Simulation summary

Formula  Symmetry  Case  Method  Remark  Result
monoclinic LaAsO₃(001) surface  #11  top layer O, then As  DFT (r2SCAN)  -  theoretical gap at face 3.18 eV
GdNi3  R-3m  (10-11) surface, ending in Ni over Gd  DFT (r2SCAN)  -  work function 3.4 eV
orthorhombic C₁₉H₂₀O  #36  F substituting for O  r²SCAN+rVV10 with HSE06 band edges  -  unpaired electrons (charge +1) 0.00; unpaired electrons (charge 0) 1
Ag2BeSiS4  I-4  Sr on Ag's site, site 2c at 0 0.5 0.25  hybrid DFT (HSE06)  -  transition level above valence band (+1/-1) 3.00 eV; transition level below conduction band (+1/-1) 0.39 eV
ZnAl2O4 spinel  Fd-3m  interstitial Al  hybrid DFT (HSE06)  further charges may be stable  transition level above valence band (+3/+1) 4.79 eV; transition level below conduction band (+3/+1) 1.19 eV; transition level above valence band (+1/0) 5.92 eV; transition level below conduction band (+1/0) 0.07 eV
monoclinic Ca₂Sb₂S₅  #14  Sb-on-Ca antisite, at (0.11, 0.22, 0.31) on a 4e lattice site  r²SCAN+rVV10 with HSE06 band edges  -  unpaired electrons (charge +1) 0.00; unpaired electrons (charge 0) 1; unpaired electrons (charge -1) 0.00; unpaired electrons (charge -3) 0.00
Cu2MgSnTe4  I-42m  (101) surface, ending in half a plane of Mg over Te  r²SCAN+rVV10  -  surface energy 0.6 J/m²
rhombohedral Ca₈AsP₃I₄  #166  O substituting for As  r²SCAN+rVV10 with HSE06 band edges  further charges may be stable  transition level above valence band (+1/0) 2.15 eV; transition level below conduction band (+1/0) 0.12 eV
D1a WNi₄(121) surface  -  top layer WNi₄, then WNi₄  DFT (r2SCAN)  -  outer atoms move out from slab middle (Ni) -0.02 Å; outer atoms move out from slab middle (W) -0.12 Å
K4GeO4  P-1  (101) surface, ending in K over K and 2 O, from the bulk band edges  hybrid DFT (HSE06)  -  electron affinity -1.0 eV
antifluorite Ca₂Ge  -  missing Ca atom  hybrid DFT (HSE06)  -  transition level above valence band (-1/-2) 0.59 eV; transition level below conduction band (-1/-2) 0.44 eV
Sr2MgWO6  I4/m  (001) surface, ending in Sr2O2 over MgWO4, from the bulk band edges  DFT (r2SCAN)  -  ionization potential 4.8 eV
orthorhombic SrIrSi₂(001) surface  #63  top layer SrIrSi₂, then SrIrSi₂  DFT (r2SCAN)  -  tensile surface stress averaged over directions 2.8 N/m
(Sb₀.₇₅Rh₀.₂₅)₂Se₃  #62  random substitutional alloy  r²SCAN+rVV10  The cell didn't keep the structure that is given, since its atoms moved up to 1.2 Å from their sites, so its values are those of a distorted form  volume 26 Å³ per atom
vacancy-ordered double perovskite Rb₂PdCl₆(331) surface  -  top layer 2 Cl, then RbCl, from the bulk band edges  r²SCAN+rVV10  -  ionization potential 7.4 eV
orthorhombic Mg₃SeS₂  #71  Se self-interstitial  r²SCAN with HSE06 band edges  -  transition level above valence band (+2/+1) 0.35 eV; transition level below conduction band (+2/+1) 2.88 eV; transition level above valence band (+1/0) 0.44 eV; transition level below conduction band (+1/0) 2.78 eV
Ca2NiAl3  P63/mmc  (10-11) surface, ending in half a plane of Ni over Al  DFT (r2SCAN)  -  surface energy 1.1 J/m²
Na3Cd2AsO6  C2/m  interstitial O  r²SCAN with HSE06 band edges  -  transition level above valence band (+1/0) 1.01 eV; transition level below conduction band (+1/0) 1.96 eV; transition level above valence band (0/-1) 2.69 eV; transition level below conduction band (0/-1) 0.28 eV
rhombohedral ordered Cd₀.₈Zn₀.₂Se  #160  Cd-on-Zn antisite, at the defect's most favorable μ limit  r²SCAN+rVV10 with HSE06 band edges  Its formation energy is below zero at every Fermi level, so either the crystal takes up this defect in bulk, or a competing phase that would limit it isn't listed  formation energy with Fermi level at valence band top (charge 0) -0.24 eV
orthorhombic Sc₃SiS₂(011) surface  #71  top layer a half layer of Sc, then S, Sc and Si  DFT (r2SCAN)  -  work function 2.2 eV
monoclinic YCBr  #12  -  r²SCAN+rVV10  -  exfoliation energy 14.1 meV/Å²; exfoliation energy 31 meV/atom; layer states at Fermi level 0.25 per eV per atom; layer work function 4.52 eV; layer thickness between outermost nuclei 6.66 Å
monoclinic ordered Cd₀.₅Zn₀.₅Se(010) surface  #8  top layer CdZnSe₂, then CdZnSe₂, from the bulk band edges  hybrid DFT (HSE06)  -  electron affinity 4.3 eV
monoclinic PrB₃O₆(110) surface  #15  top layer O, then O and B  DFT (r2SCAN)  -  outer atoms move out from slab middle (O) -0.02 Å
rhombohedral NdGa₃(BO₃)₄  #155  N substituting for O, at (0.59, 0, 0.5) on a 9e lattice site  r²SCAN with HSE06 band edges  further charges may be stable  zero phonon line (electron capture at charge 0) 4.30 eV; relaxation energy (electron capture at charge 0) 1.37 eV; mean phonon energy (electron capture at charge 0) 84 meV; lower bound on the Huang Rhys factor (electron capture at charge 0) 16.3; classical barrier to nonradiative capture (electron capture at charge 0) 1.57 eV; emission peak if radiative (electron capture at charge 0) 2.93 eV